cubic ScPdNiGa (F4̄3m), Ta_Sc, 1 of 8 replaced
functional: r2SCAN meta-GGA
density of states within about 0.4 eV of the Fermi level: 0.565 states/eV per atom